Calculations on the reaction O-Sn(NMe2)3* + H → O-Sn(NMe2)2(NMeCH2)* + H2 (hydrogen abstraction by a radical; following O-H* + Sn(NMe2)4 → O-Sn(NMe2)3* + HNMe2; the grafted Sn is bonded to one O of the surface) on hydroxylated α-cristobalite SiO2(101) with 4.9 single silanols per nm² (in-plane supercell area 1.63 nm²) with r²SCAN+rVV10 (remark: not checked against measurements; no saddle was found) yield a forward barrier from the beginning of the reaction path of 0.00 eV and an energetic span of the reaction path, desorption included (largest rise from any state to a later one) of 0.03 eV.